Computed values

Rb2LaAgI6 [P-3m1] / PET-MAD-S 1.6 (machine-learned potential) (remark: without LO-TO splitting) / highest phonon wavenumber at q = 0 (without LO–TO splitting) 149 cm^-1
orthorhombic Ag$_{3}$Al [Cmmm, orthorhombic] / LDA (VWN) / mean density of states in a window of roughly ±0.2 eV centred on E$_{F}$ 0.281 states/eV per atom / ⟨v$_{F}$⟩ 9.709 10⁵ m/s